Simulation summary

Q: What does r²SCAN with a full core hole give for an O atom (of a hydroxyl; neighbours Ga at 2.01 Å (which has 5 O), Zn at 2.01 Å (4 O), Zn at 2.10 Å (5 O); H at 0.971 Å; 0.97 Å from the defect) at interstitial H (charge +1; as a hydroxyl; nearest metals Ga at 2.4 Å, Zn at 2.4 Å, Zn at 2.5 Å, Zn at 2.8 Å and Ga at 2.9 Å) in amorphous InGaZnO4 (1 eV broadening, energy scale calibrated to ZnO's measured peak) (remark: not checked against measurements; a learned potential made the glass)?
A: The peak cross-section of the O K-edge absorption (the only peak) is 1.27 Mb.

Task: estimate the HSE result for H interstitial in amorphous In-Ga-Zn-O (In:Ga:Zn = 2:1:1) (171-atom sample no. 4, Fermi level at the conduction band minimum, against ½H2) (remark: a learned potential made the glass; the activation energy is too high, to judge by measurements).
Answer: lowest formation energy plus long-range migration barrier (charge +1) -0.05 eV

Q: What does B2GP-PLYP-D3(BJ)//ωB97X-D3(BJ) give for the gas-phase dissociative ionization e⁻ + iPr → C3H6⁺ + H + 2 e⁻ (parent molecule: isopropyl radical) (remark: not checked against measurements)?
A: The thermochemical threshold energy at 0 K is 11.01 eV.

Task: estimate the B2GP-PLYP-D3(BJ)//ωB97X-D3(BJ) result for gaseous RhOCl⁺ (doublet, cation of: chlorooxorhodium) (remark: a ground state's spin is unsure; spin-contaminated).
Answer: electronic energy of the quartet relative to the doublet 0.05 eV

Task: estimate the scalar-relativistic r²SCAN result for a two-atom system of uncharged Kr and Sr in free space (lowest electronic state found, relative to the separate atoms) (remark: not checked against measurements).
Answer: interaction energy (1.3 Å apart) 69.10 eV, interaction energy (1.4 Å apart) 49.68 eV, interaction energy (1.5 Å apart) 35.62 eV, interaction energy (1.6 Å apart) 25.66 eV, interaction energy (1.8 Å apart) 13.37 eV and interaction energy (2 Å apart) 6.926 eV

Task: estimate the ωB97X-D3(BJ) result for gaseous ZnEt(NiPr2) (name: (diisopropylamido)(ethyl)zinc).
Answer: zero-point energy 7.079 eV

Task: estimate the LAK + Landauer transport result for O impurity at an interstitial site in the Σ75 asymmetric GB of fcc Cu, θ = 52.2°, (3 -4 0)/(2 -11 10) (site ranked 2 of 96 from the most stable by a learned potential, 1.04 solute atoms per nm²) (remark: the same calculation in r2SCAN missed its lab check on pure metals' clean boundaries).
Answer: specific resistance added to the clean boundary's 0.11 fΩ m², specific resistance 0.312 fΩ m², mean electron reflection probability 26.7 % and Landauer conductance per area 0.8553 ×10¹⁵ S/m²

Task: estimate the transition-state theory on ωB97M-V//r²SCAN+rVV10 result for bis(ethylcyclopentadienyl)ruthenium adsorbed on a full inhibitor layer of aniline (bound by aniline + OH* → C6H6N* + H2O; 2.3 per nm²) on hydroxylated monoclinic ZrO2(-111), with 4.5 bridging OH per nm² (1.33 nm² cell, gas at 10 Pa) (remark: not checked against measurements; with estimated vibrations).
Answer: log10 of the equilibrium fractional coverage by the intact molecule, ignoring reactions (250 °C) -3.7

Q: What does ωB97M-V//r²SCAN+rVV10 give for the reaction [C4H10O3P]* + Mo(cht)(CO)3 → [C4H10O3P]Mo(cht)(CO)2* + CO (Mo(cht)(CO)3 = tricarbonyl(cycloheptatriene)molybdenum) at a full inhibitor layer of butylphosphonic acid (bound by BuPO3H2 + OH* → PC4H10O3* + H2O; 3.4 per nm²) on amorphous SiO2 with 4.1 OH per nm² (1.45 nm² cell) (remark: not checked against measurements; a spectator ligand has slipped on or left its metal; an unconfirmed saddle; one patch of a glass that a learned potential made; the slab has a lower form)?
A: The transition-state energy (relative to the separated reactants) is 0.72 eV and the activation barrier (from the adsorbed state) is 1.54 eV.

Task: estimate the rev-vdW-DF2 result for gaseous Hf(C5Me5)(C6H13N2)(Me)2 (C6H13N2 has SMILES CCN=C(C)[N-]CC) (from the crystal with space group P212121, 4 formula units per primitive cell).
Answer: dipole moment 3.62 D, mean Hf-N bond length 2.248 Å and mean Hf-C bond length 2.432 Å

Task: estimate the ωB97M-V/C-PCM//B3LYP-D4 result for Si-N bond breaking by aqueous NH4⁺/HF2⁻ etchant in the Si nitride model cluster Si(NH2)3-NH2 (3 further explicit waters, etchant at 1 mol/L, its parts already together, associative path) (remark: this method missed its lab check).
Answer: Gibbs energy of the product complex relative to the separated reactants (25 °C) -73.6 kJ/mol

Task: estimate the scalar-relativistic r²SCAN result for a two-atom system of uncharged P and Re in free space (lowest electronic state found, spin-unrestricted).
Answer: net number of unpaired spins (0.6 Å apart) 0.00, net number of unpaired spins (0.7 Å apart) 2, net number of unpaired spins (0.8 Å apart) 2, net number of unpaired spins (0.9 Å apart) 0.00, net number of unpaired spins (1 Å apart) 0.00 and net number of unpaired spins (1.1 Å apart) 0.00

Task: estimate the r²SCAN result for Rh3Te8 (space group R-3, No. 148) (r2SCAN structure) (remark: without dispersion, so weakly bound layers or chains may lie too far apart).
Answer: product ρλ of resistivity and mean free path (constant mean free path, along a) 29.7 ×10⁻¹⁶ Ω m², product ρλ of resistivity and mean free path (constant mean free path, along c) 102 ×10⁻¹⁶ Ω m² and product ρλ of resistivity and mean free path (constant mean free path, from the conductivity's mean over directions) 38.9 ×10⁻¹⁶ Ω m²

Task: estimate the r²SCAN result for Ni at the Σ19 (116)[1-10] symmetric tilt grain boundary in bcc Mo (substituting for Mo 0.9 Å from the boundary plane, one solute atom per 0.61 nm²) (remark: this method missed its lab check).
Answer: segregation energy from a substitutional site in bulk Mo (negative if bound) -1.58 eV

Task: estimate the r²SCAN on PBEsol geometries result for vacancies created by randomly removing W atoms in tungsten silicide (space group I4/mmm, No. 139) (3.2 per 100 lattice sites, or 10% of the W sites).
Answer: rough share of the projected density of states at the Fermi level (on W) 75 % and rough share of the projected density of states at the Fermi level (on Si) 25 %

Task: estimate the r²SCAN+rVV10 result for a C atom (in C9H15Pt; bonded to H, 2 C and Pt; one of 3 alike) of the adsorbed product of the step Pt(MeCp)Me3 → C9H15Pt* + H* (Pt(MeCp)Me3 dissociates at a C-H bond of the ring's methyl) on Ir(111)-(2×2) with 0.25 ML of O in fcc sites (coverage 0.98 per nm²) (remark: the product may have lower forms).
Answer: bond length C-H 1.08 Å, shortest bond length C-C 1.39 Å, longest bond length C-C 1.44 Å, bond length C-Pt 2.34 Å and height above the adsorbate-free surface's top heavy atom 2.4 Å

Task: estimate the ωB97M-V//r²SCAN+rVV10 result for SiMe2(NMe2)2 adsorbed on fluorinated wurtzite ZnO(10-10), with 11.9 F per nm² (coverage 0.75 per nm², intact) (remark: not checked against measurements; the surface is metastable, as it has a lower form; a bond of the surface opens).
Answer: adsorption energy (negative if bound) -1.70 eV

Task: estimate the scalar-relativistic r²SCAN result for a two-atom system of uncharged Ba and Os in free space (lowest electronic state found).
Answer: energy of the next electron configuration found above the lowest (1.8 Å apart) 0.50 eV, energy of the next electron configuration found above the lowest (2 Å apart) 0.56 eV and energy of the next electron configuration found above the lowest (2.2 Å apart) 0.63 eV

Q: What does r²SCAN-D4//ωB97X-D3(BJ) give for the gas-phase dissociative ionization e⁻ + MoOCl(NEt2) → MoCl(NEt2)⁺ (rearranged) + O + 2 e⁻ (remark: not checked against measurements; a ground state's spin is unsure)?
A: The thermochemical threshold energy at 0 K is 13.14 eV.

Task: estimate the r²SCAN result for substitutional N_O in a TiN(111)/o-Hf0.5Zr0.5O2/TiN(111) stack (1.1 Å from the electrode's outer plane at interface 1, at a site bonded to 3 Ti + 1 Zr, 6.3×10¹³ per cm²) (remark: one site in one model; not checked against measurements).
Answer: formation energy at the electrode's Fermi level (against N2 molecules and O2 molecules) 2.36 eV

Task: estimate the scalar-relativistic r²SCAN result for a two-atom system of uncharged Nb and Cs in free space (lowest electronic state found, relative to the separate atoms) (remark: not checked against measurements).
Answer: interaction energy (0.35 Å apart) 8588.1 eV, interaction energy (0.4 Å apart) 5908.4 eV, interaction energy (0.45 Å apart) 4252.8 eV, interaction energy (0.5 Å apart) 3164.3 eV, interaction energy (0.6 Å apart) 1819.9 eV and interaction energy (0.7 Å apart) 1060.0 eV

Task: estimate the ωB97M-V without VV10//ωB97X-D3(BJ) result for gaseous SnH2(NH2) (name: amidodihydridotin).
Answer: dipole moment 1.31 D

Task: estimate the RPBE//rev-vdW-DF2 result for the surface step CH3C(C)CHC(CH)CH3* + O* → CH3C(CH)CHC(C)CH2* + OH* on the (10-15) face of ruthenium (remark: not checked against measurements).
Answer: reaction energy (each species adsorbed separately) -0.30 eV

Task: estimate the PBE0-D3(BJ)//ωB97X-D3(BJ) result for the gas-phase reaction MoOF4 + Si(OH)(OSiH3)3 → MoO(OSi(OSiH3)3)F3 + HF (second reactant: a molecular model of a lone silanol; surface modeled: silica) (remark: not checked against measurements).
Answer: activation enthalpy at 298 K (from separated reactants, singlet path) 4.6 kJ/mol

Task: estimate the LAK on r²SCAN geometries result for the Ia-3 phase of In2O3 with chlorine incorporated at 2.08% of its oxygen sites (9.5×10²⁰ dopants per cm³) (periodic array of neutral dopants, at the undoped r2SCAN lattice, no spin-orbit coupling) (remark: not checked against measurements).
Answer: Fermi level above the conduction band edge 1.159 eV

Q: What does r²SCAN + transition-state theory give for an O vacancy in amorphous In-Ga-Zn oxide (In:Ga:Zn = 1:4:1) (174-atom sample no. 1) (remark: a learned potential made the glass; not checked against measurements; corrected for the glass's own relaxation; a lower path may be missing)?
A: The log10 of the defect's diffusivity in cm²/s (charge +2, at 100 °C) is -30.7, the log10 of the defect's diffusivity in cm²/s (charge +2, at 200 °C) is -24.9, the log10 of the defect's diffusivity in cm²/s (charge +2, at 300 °C) is -21.1 and the log10 of the defect's diffusivity in cm²/s (charge +2, at 400 °C) is -18.5.

Q: What does PBEsol on HSE06 geometries give for the (C_i–Zn_Si) defect complex in c-elemental silicon (charge -1, spin 1/2, about C2v symmetry, nucleus: Si with 4 Si at 2.34 to 2.36 Å, 5.2 Å from the atom with the most spin, mean of 4 alike) (remark: a lower, rearranged state exists; the isotropic part lacks core polarization)?
A: The isotropic ²⁹Si hyperfine coupling a is -19.2 MHz and the axial ²⁹Si hyperfine coupling b (A∥ = a + 2b) is -1.16 MHz.

Q: What does ωB97M(2)//PBE0-D3(BJ) give for the gas-phase reaction Ga(tBu)3 + HF → Ga(tBu)2F + isobutane?
A: The reaction enthalpy at 298 K is -147.6 kJ/mol.

Task: estimate the r²SCAN result for an In atom (bonded to 5 O; 2.80 Å from the defect) at an O vacancy holding one H (charge +1; as H on metal; the missing O was bonded to 4 In; nearest metals In at 2.0 Å, In at 2.2 Å, In at 2.8 Å, In at 3.0 Å and In at 3.6 Å) in a-InZnO (In:Zn = 5:1) (remark: not checked against measurements; a learned potential made the glass; without the cell's charged background, about 0.2 eV higher per unit of positive charge; with the core hole its sign may differ).
Answer: initial-state In 1s binding-energy shift (relative to its element's mean in the defect-free film) 0.26 eV and initial-state In 1s binding-energy shift (relative to the same atom without the defect) 0.17 eV

Q: What does ωB97M-V/C-PCM//B3LYP-D4 give for the aqueous oxidation of the Si-Ge bond of Si(GeH3)(OH)2-GeH3 (a cluster model of SiGe) by ClO⁻ (3 further explicit waters, etchant at 1 mol/L, multistep oxidation) (remark: this method missed its lab check; the vibrations don't confirm a saddle)?
A: The Gibbs energy of the first transition state relative to the separated reactants (Si-O forms, 25 °C) is 35.1 kJ/mol.

Q: What does r²SCAN+rVV10 give for the etch step *PH + HF(g) → F (on 2 In) + *PH-H (HF splitting its H-F bond) on InP(100)-(2×2), ending in P dimers with one H each (1.39 nm² cell) (remark: not checked against measurements)?
A: The activation barrier (from the adsorbed state) is 0.59 eV, the transition-state energy (relative to the separated reactants) is 0.21 eV and the reverse barrier is 0.86 eV.

Task: estimate the r²SCAN+rVV10 result for the reaction La-O + HF → La-F + H-O of one molecule with one La-O bond in non-crystalline La2Si2O7 (at one 2.36 Å bond picked for a low transition state and for a low product, with the attacked La bonded to 7 O, and the leaving O to 3 La at angles of 109° and 110° to the bond, before the molecule comes) (remark: a learned potential made the glass).
Answer: Bader charge of the attacked La 2.18 e and Bader charge of the leaving O -1.33 e